{"formula": "Ru(acac)2(CO)2* -> Ru(CH3C(O)CHC(CH2)O)(acac)(CO)2* + H* on Ru(10-15), B precoverage 10.6 per nm²", "case": "1.69 nm² cell, acac: acetylacetonate", "xc": "rev-vdW-DF2", "remark": "the search may have missed a lower arrangement of the layer", "C-H separation at the saddle point for the dissociating bond [Å]": 1.50, "absolute value of the transition-state imaginary frequency, frozen slab [cm⁻¹]": 962, "net Bader charge of the adsorbate at the transition state [e]": -0.45, "zero-point energy contribution to the forward activation barrier [eV]": -0.16}
{"formula": "CH3CH2C(a) → CH3CHC(a) + H(a) on Ti5Si3(0001)-Si/Ti", "xc": "rev-vdW-DF2", "remark": "the program warned about an electronic state; the barrier may be too low, as DFT didn't follow the whole path", "C-H separation at the saddle point for the dissociating bond [Å]": 1.83, "absolute value of the transition-state imaginary frequency, frozen slab [cm⁻¹]": 453, "net Bader charge of the adsorbate at the transition state [e]": -1.44, "zero-point energy contribution to the forward activation barrier [eV]": -0.16}
{"formula": "the reaction CH3C(O)CHCCH2* → CH2CCHC(CH2)O* + H* on Al/Ru-terminated RuAl(110)", "xc": "rev-vdW-DF2", "C-H separation at the saddle point for the dissociating bond [Å]": 1.49, "absolute value of the transition-state imaginary frequency, frozen slab [cm⁻¹]": 841, "net Bader charge of the adsorbate at the transition state [e]": -1.55, "zero-point energy contribution to the forward activation barrier [eV]": -0.14}
{"formula": "Rh(CH2CHCH2)3(a) → Rh(CH2CHCH2)2(CH2CHCH)(a) + H(a) on the Rh(111) surface with a preadsorbed oxygen density of 10.2 atoms/nm²", "case": "1.57 nm² cell", "xc": "rev-vdW-DF2", "C-H separation at the saddle point for the dissociating bond [Å]": 1.61, "absolute value of the transition-state imaginary frequency, frozen slab [cm⁻¹]": 610, "net Bader charge of the adsorbate at the transition state [e]": 0.60, "zero-point energy contribution to the forward activation barrier [eV]": -0.14}
{"formula": "reaction Co(Me-amd)2* → Co(CH3NC(CH2)NCH3)(Me-amd)* + H* on Si-terminated CoSi2(111) precovered with 2.0 Me-amd per nm²", "case": "1.49 nm² cell, Me-amd: N,N'-dimethylacetamidinate", "xc": "rev-vdW-DF2", "remark": "the layer rearranges into a higher form than its reference, and a lower one may exist", "C-H separation at the saddle point for the dissociating bond [Å]": 1.40, "absolute value of the transition-state imaginary frequency, frozen slab [cm⁻¹]": 982, "net Bader charge of the adsorbate at the transition state [e]": -2.05, "zero-point energy contribution to the forward activation barrier [eV]": -0.22}
{"formula": "conversion of the ring species cyclo[C(CH2CH3)CH2CH2CH2CH2]* to cyclo[C(CH2CH3)CH2CH2CH2CH]* with release of H* onto Ir(100)", "xc": "rev-vdW-DF2", "C-H separation at the saddle point for the dissociating bond [Å]": 1.46, "absolute value of the transition-state imaginary frequency, frozen slab [cm⁻¹]": 809, "net Bader charge of the adsorbate at the transition state [e]": 0.02, "zero-point energy contribution to the forward activation barrier [eV]": -0.08}
{"formula": "*CCHCHCHCCHCHC + *O → *CCHCHCCCHCHC + *OH on Pt(111)", "xc": "rev-vdW-DF2", "C-H separation at the saddle point for the dissociating bond [Å]": 1.19, "H···O distance in the TS geometry (bond making) [Å]": 1.52, "absolute value of the transition-state imaginary frequency, frozen slab [cm⁻¹]": 225, "net Bader charge of the adsorbate at the transition state [e]": -0.84, "zero-point energy contribution to the forward activation barrier [eV]": -0.08}
{"formula": "CH3CH2I* → CH2CH2I* + H* on Cp-precovered Mo(110) (2.3 Cp/nm²)", "case": "1.75 nm² cell", "xc": "rev-vdW-DF2", "remark": "the saddle is mainly another motion than the bond's breaking; further bonds break past the saddle", "C-H separation at the saddle point for the dissociating bond [Å]": 1.16, "absolute value of the transition-state imaginary frequency, frozen slab [cm⁻¹]": 57, "net Bader charge of the adsorbate at the transition state [e]": -0.42, "zero-point energy contribution to the forward activation barrier [eV]": -0.08}
{"formula": "CH3C(CH2)NH2(ads) → CH2C(CH2)NH2(ads) + H(ads) on Al/Cu-terminated η2-CuAl(001) in the b < c < a axis setting", "xc": "rev-vdW-DF2", "C-H separation at the saddle point for the dissociating bond [Å]": 1.55, "absolute value of the transition-state imaginary frequency, frozen slab [cm⁻¹]": 982, "net Bader charge of the adsorbate at the transition state [e]": -0.83, "zero-point energy contribution to the forward activation barrier [eV]": -0.16}